Simulation summary

r²SCAN predicts that AuGaO2 (space group R-3m) has a density of 10.31 g cm⁻³, a ΔE vs. competing phases of 3 meV atom⁻¹ and an E_coh of 4.32 eV atom⁻¹. HSE06 predicts that BeSiN2 (space group Pna21) has an electronic dielectric constant of 4.25, a min. optical phonon freq. (Γ point) of 157 1/cm and a maximum zone-center phonon frequency with LO-TO splitting of 1111 1/cm. GW (G0W0 from r²SCAN) predicts that Cd2TeSe (space group R3m) (start: r²SCAN) has a calculated band-gap energy of 1.3 eV. r²SCAN gives Bi₃VO₇ (space group #2) an E_f of -1.8 eV atom⁻¹.